Computed values

| formula | space group | case | theory | result |
|---|---|---|---|---|
| La2BiTiO6 | #225 | - | AM05 | density of states within about 0.2 eV of the Fermi energy 0.716 states/eV per atom |
| ScCu3Se3 | #148 | (0001)-plane biaxial strain: +1.5% | vdW-DF-cx | hole effective mass (harmonic mean over directions) 0.326 m_0; strain energy 3.075 meV atom⁻¹; average of the two in-plane principal stresses (tension taken as positive) 1.729 GPa |